* Al on Si's site with added H near the interface of nitrided SiO2 on 4H-SiC(11-20), 4H-SiC side, 2.1 Å from interface no. 1: DFT-r2SCAN (remark: one site in one model; its depth differs with its charge; not checked against measurements) passivation reaction energy (negative if exothermic) exchanging atoms with H2 molecules (Fermi level at mid-gap of 4H-SiC) -0.50 eV
* an O vacancy with added 2 H near the interface of amorphous HfO2 on amorphous Al2O3, 0.1 Å into the amorphous Al2O3 from interface 1: DFT-HSE06 (remark: one site in one model; a lower structure may be missing; the passivant doesn't stay bonded at the defect; includes a wider rearrangement of the stack; not checked against measurements) passivation reaction energy (negative if exothermic) exchanging atoms with H2 molecules (Fermi level at mid-gap of amorphous HfO2) -0.62 eV
* complex of added H and an N dangling bond (two Si nearest neighbors) in the vicinity of the Si3N4/Si(001) interface, at a depth of 0.6 Å in the Si from interface 1: HISS (remark: one site in one model; a lower structure may be missing; the same calculation in HSE06 missed its lab check) passivation reaction energy (negative if exothermic) exchanging atoms with H2 molecules (Fermi level at mid-gap of Si) -1.72 eV
* an O vacancy with added 2 H near the interface of SiO2 on Si(001) (model 2), 0.8 Å into the Si from interface 1: DFT-r2SCAN (remark: one site in one model; not checked against measurements) passivation reaction energy (negative if exothermic) exchanging atoms with H2 molecules (Fermi level at mid-gap of Si) 0.03 eV